Calculated properties

At the r²SCAN+rVV10 level, a surface Si atom (bonded to 3 O, and to O of the adsorbate; 1.2 Å below the adsorbate-free surface's top heavy atom) beside adsorbed atomic O on α-quartz SiO$_{2}$(10$\bar{1}$0) carrying 7.6 nm⁻² of vicinal silanols (coverage 0.76 per nm²) (remark: at best metastable, as a reacted form is lower; a bond of the surface opens) shows a d$_{min}$(Si–O) of 1.61 Å, a maximum Si–O bond length of 1.62 Å and a surface–adsorbate Si–O bond length of 1.66 Å.